Computed values

Within r2SCAN+rVV10, anatase TiO2 with 1 In for Ti and 1 F for O in 8 formula units (lowest arrangement found, stress-free, space group Cmm2) (remark: not checked against measurements) is found to have an O contribution to the valence band maximum of 0.96 and a CBM Ti fraction of 0.98.
Within r2SCAN+rVV10, Mg/Ge co-substituted wurtzite AlN with cation-site fractions of 8.33% Mg and 8.33% Ge (relaxed lattice parameters and positions (zero stress), one Al40Mg4Ge4N48 SQS, no configurational averaging) is found to have a mean basal-plane Born effective charge of N (⊥ c) of -2.52 e and a Z*_33(N), mean, with axis 3 along c of -2.67 e.
the gas-phase oxidative addition Co(CO)2(NO) + CH3CH2I → Co(C2H5)I(CO)2(NO) was studied in transition-state theory with Eckart tunneling on ωB97M-V//ωB97X-D3(BJ) (remark: this method missed its lab check on rates; spin-contaminated; may be far slower at low pressure; backside and radical paths weren't searched), where its base-10 logarithm of the limiting high-pressure rate constant k_∞ in cm³ molecule⁻¹ s⁻¹ at 100 °C equals -25.5, its base-10 logarithm of the limiting high-pressure rate constant k_∞ in cm³ molecule⁻¹ s⁻¹ at 200 °C equals -23.3, its base-10 logarithm of the limiting high-pressure rate constant k_∞ in cm³ molecule⁻¹ s⁻¹ at 300 °C equals -21.9 and its base-10 logarithm of the limiting high-pressure rate constant k_∞ in cm³ molecule⁻¹ s⁻¹ at 400 °C equals -20.8.
oxygen transfer from adsorbed MoOI2 to the Si-terminated (10-11) surface of hexagonal MoSi2 to form adsorbed MoI2 was studied in harmonic transition-state theory on optB88-vdW//rev-vdW-DF2 (remark: the same calculation in rev-vdW-DF2 missed its lab check on barriers), where its log10 k_fwd (s⁻¹) at 200 °C equals 2.3, its log10 k_fwd (s⁻¹) at 300 °C equals 4.2, its log10 k_fwd (s⁻¹) at 400 °C equals 5.5 and its log10 k_b (s⁻¹ per site, unit coverages) at 300 °C equals 7.5.
Within DD-PBE0 on HSE06 geometries, Au at a substitutional site paired with C at an interstitial site in Si (charge -2, spin 1/2, about Cs symmetry, nucleus: Si with 4 Si at 2.34 to 2.36 Å, 3.23 Å from the atom with the most spin, mean of 2 alike) (remark: another electronic state than HSE06's; the isotropic part lacks core polarization) is found to have an isotropic part of the ²⁹Si hyperfine tensor of -5.25 MHz and a ²⁹Si dipolar hyperfine coupling T (A∥ = a_iso + 2T) of -0.97 MHz.
the second transition state in the aqueous cleavage of the Si-N bond of Si(OH)3-NH2 (a cluster model of silicon nitride) by water (1 further explicit water, in pure water, associative path; at this point: Si-N breaks) was studied in B3LYP-D4/C-PCM, where its interatomic distance r(Si-N) for the bond to the departing group equals 2.515 Å and its modulus of the imaginary frequency ω_i equals 129 cm^-1.
clean monoclinic HfO2(-111) substrate after CH2 adsorption (molecular adsorption, coverage 0.76 nm⁻²) was studied in RPBE-D3//r2SCAN+rVV10 (remark: not checked against measurements; a bond of the surface opens), where its E_ad (negative values indicate attraction to the surface) equals -2.99 eV.
A C atom (bonded to H, C and 2 Co) of gaseous dicobalt hexacarbonyl tert-butylacetylene (CCTBA) (in the isolated-molecule limit) was studied in HSE06 ΔSCF on r2SCAN+rVV10 geometries, where its E_B(C 1s) (E_vac = 0, calibrated to one experimental line) equals 290.11 eV and its carbon 1s core-electron binding energy shift (ΔCEBE) from C bonded to 4 H in gaseous CH4 equals -0.73 eV.
The initial uptake of HfCl4 after the inhibitor 2,2,6,6-tetramethyl-3,5-heptanedione (enol) (100 Pa; a layer with a one-molecule gap in each cell wherever it stays) on pristine W(110) compared with an amorphous Si3N4 surface carrying 4.3 NH2 and 4.3 NH groups per nm² (precursor pressure at the surface 10 Pa) was studied in transition-state theory on optB88-vdW//r2SCAN+rVV10 (no better than guessing on published processes) (remark: r2SCAN+rVV10 missed its lab check on sticking probabilities; first steps on ideal surfaces, not a film's selectivity; one patch of a glass that a learned potential made; the slab has a lower form; this approach missed its lab check on selectivity; uptake on Si3N4 may be too high; uptake on W(110) may be too high), where its log10 of the uptake rate ratio of W(110) to Si3N4 at 150 °C equals 0.0, its log10 of the uptake rate ratio of W(110) to Si3N4 at 250 °C equals 0.0 and its log10 of the uptake rate ratio of W(110) to Si3N4 at 350 °C equals 0.0.
Within HSE06-D3//r2SCAN+rVV10, tricarbonyl(2,3-dimethylbutadiene)ruthenium adsorbed on Si0.5Ge0.5(100)-(2×1), with one H on each dimer atom (coverage 0.82 per nm², intact) (remark: not checked against measurements; one random arrangement of the alloy) is found to have an E_ad (negative values indicate attraction to the surface) of -0.71 eV.
Within RPA@PBEsol//r2SCAN+rVV10, atomic Cl adsorbed on clean Ru(0001) (adsorbate density 0.99 nm^-2) (remark: not checked against measurements) is found to have an E_ad (negative values indicate attraction to the surface) of -3.53 eV.
an isolated He⁰–Ba⁰ atom pair (energetically lowest electronic state obtained) was studied in scalar-relativistic r2SCAN, where its energy of the second-lowest electron configuration found relative to the lowest at r = 0.1 Å equals 0.10 eV, its energy of the second-lowest electron configuration found relative to the lowest at r = 0.125 Å equals 0.34 eV, its energy of the second-lowest electron configuration found relative to the lowest at r = 0.15 Å equals 0.14 eV, its energy of the second-lowest electron configuration found relative to the lowest at r = 0.2 Å equals 0.25 eV, its energy of the second-lowest electron configuration found relative to the lowest at r = 0.25 Å equals 0.40 eV and its energy of the second-lowest electron configuration found relative to the lowest at r = 0.3 Å equals 0.20 eV.
the sublimation 1/2 Zn2(C6H10NS2)4(s) → ZnC12H20N2S4(g) (C6H10NS2 has SMILES S=C([S-])N1CCCCC1) (P-1 phase, molecular solid, 1 formula unit in each primitive cell) was studied in PBE0-D4//rev-vdW-DF2 (remark: the same calculation in rev-vdW-DF2 missed its lab check on differences between like compounds), where its static energy of sublimation ΔE_sub, phonons and molecular vibrations excluded equals 159.2 kJ/mol and its molar enthalpy of sublimation at T = 298 K, taken as the electronic sublimation energy minus 2RT equals 154.2 kJ/mol.
the reaction AlH3(N(CH3)3)* → AlH2(N(CH3)3)* + H* on Al-terminated RuAl(100) precovered with 1.9 tmm per nm² (1.07 nm² cell, tmm: trimethylenemethane) was studied in rev-vdW-DF2 (remark: this method missed its lab check on clean surfaces' barriers), where its activation energy from the adsorbed reactant equals 0.96 eV, its energy of the activated complex relative to the reactant in the gas phase equals -1.18 eV and its difference in gas-referenced transition-state energy between the covered and clean surfaces (covered − clean) equals 0.04 eV.
Within r²SCAN, a Si vacancy near the interface of SiO2 on 4H-SiC(11-20) (5.3 Å into the 4H-SiC from interface 2, at a site bonded to 4 C) (remark: one site in one model; the defect moves or rebonds away from this site; the same calculation in HSE06 missed its lab check) is found to have a (+2/+1) charge transition level above the VBM of 4H-SiC of 0.89 eV, a (+1/0) charge transition level above the VBM of 4H-SiC of 1.51 eV and a (0/-1) charge transition level above the VBM of 4H-SiC of 1.20 eV.
Within RPBE//rev-vdW-DF2, the reaction CH2CCHC* → CHCCHC* + H* on Ir(111) is found to have an activation energy from the adsorbed reactant of 1.05 eV.
S incorporated on the O sublattice in monoclinic InGaZnO4 (P2/m, no. 10) (Ga and Zn ordered in rows, charge +3, spin 1/2, on the O site with 3 In and 1 Zn at a mean 2.12 Å, about C1 symmetry, nucleus: S with 1 O at 1.63 Å, 1 Zn at 2.37 Å and 1 In at 2.49 Å, part of the defect and with the most spin) was studied in DD-PBE0 on HSE06 geometries (remark: this charge is never the stable one), where its quadrupole coupling constant (QCC) eQV_zz/h for sulfur-33 equals 45.0 MHz and its integrated spin magnetization in the atom's Voronoi volume equals 0.485 electrons.
Butanethiol adsorbed on bare (110) face of molybdenum (cell footprint 1.12 nm²) was studied in r2SCAN+rVV10, where its shortest distance from the molecule's S to the surface's Mo equals 2.42 Å and its total Bader charge of the adsorbed molecule equals -0.24 e.
Within transition-state theory on r2SCAN+rVV10, the reaction Mo(C6H6)2 → C12H11Mo* + H* (by C-H scission) on bare Co(0001) (0.84 nm² cell, gas at 10 Pa) (remark: this method missed its lab check on sticking probabilities; a higher saddle may lie on the way; a structure isn't fully relaxed; assumes that the H is carried off; crowded by its periodic images; the adsorbed molecule has a nearly broken bond) is found to have a log10(net TOF / s⁻¹) at 150 °C, without competing reactions of 4.2, a log10(net TOF / s⁻¹) at 250 °C, without competing reactions of 4.2, a log10(net TOF / s⁻¹) at 350 °C, without competing reactions of 4.1 and a log10(net TOF / s⁻¹) at 450 °C, without competing reactions of 4.1.
the TiN(100)-supported Au_6 cluster (bare support) (lowest-energy structure found, unreacted with the surface) was studied in r2SCAN+rVV10 (remark: this method missed its lab check; a larger cell may hold a lower, longer shape; the program warned about an electronic state), where its cluster binding energy per atom vs. separated adatoms on the surface (positive = bound) equals 0.26 eV and its single-atom removal energy, referenced to an isolated adatom on the surface equals 0.20 eV.
Within r2SCAN+rVV10, the reaction S-S + HF → S-F + H-S of one molecule with one S-S bond in vitreous GeS2 (at one 2.02 Å bond picked for a low product and as typical, with the attacked S bonded to 1 S and 1 Ge, and the leaving S to 1 S and 1 Ge at an angle of 105° to the bond, at the transition state) (remark: a learned potential made the glass) is found to have an imaginary vibrational frequency with the remaining glass atoms frozen of 156 cm^-1, a S(attacked)–S(leaving) distance of 2.15 Å, a d(S–F) between the attacked atom and the F from the molecule of 1.83 Å, a F(molecule)–H(transferred) distance of 3.25 Å and a d(S_leaving–H_transferred) of 1.37 Å.
Within r²SCAN, Cl migration by the interstitial mechanism in TiSi2 (Fddd) (at rest Cl takes a site of Si and pushes that atom out, at the highest saddle for diffusion in three dimensions, Cl next to 4 Si and 4 Ti, host Si displaced off the lattice sites) is found to have a minimum Cl-Si distance of 2.41 Å, a minimum Cl-Ti distance of 2.49 Å, a d(Cl–V_Si) with the vacancy at the nearest ideal Si site of 1.49 Å and a Cl hop length of 1.75 Å.
Within r2SCAN on r2SCAN+rVV10 geometries, Si impurity replacing Hf at the 180° DW on (010) in the polar o-phase (Pca2_1) of Hf0.5Zr0.5O2 (with the tetragonal pattern kept and the polar layers in register, cations ordered in planes that alternate along c, at -2% biaxial strain across the polar axis, charge 0, defect at (0, 0, 0) of the non-polar parent's cell, one defect per 53 Å² of wall, wall moving with oxygen staying in its cation tetrahedron) (remark: not checked against measurements) is found to have an energy barrier for moving the defect-free domain wall over the same wall area of 0.078 eV.
an isolated pair of neutral Mg and Cr atoms (lowest electronic state found, spin-unrestricted) was studied in scalar-relativistic r2SCAN, where its number of excess majority-spin electrons at a distance of 0.45 Å equals 2, its number of excess majority-spin electrons at a distance of 0.5 Å equals 2, its number of excess majority-spin electrons at a distance of 0.6 Å equals 2, its number of excess majority-spin electrons at a distance of 0.7 Å equals 2, its number of excess majority-spin electrons at a distance of 0.8 Å equals 2 and its number of excess majority-spin electrons at a distance of 0.9 Å equals 2.